Calculated properties

Calculations on palladium diphosphide (PdP2) in Pa-3 with r2SCAN yield a K0 of 154 GPa.
With r2SCAN, we obtain for Mg2ZnHg9S6Te6 in Cm a formation energy per atom of -0.38 eV/atom.
Calculations on ordered Mg3Pd4Sb0.5As0.5 in P2/m (+0.5% biaxial strain in the (001) plane) with r2SCAN yield a distance from As to its farthest first-shell neighbor of 2.742 Å and a strain perpendicular to the (001) plane of -0.356 %.
Calculations on AuMg3Rh4 in I4_1/amd with PBEsol yield a formation energy per atom of -0.26 eV/atom.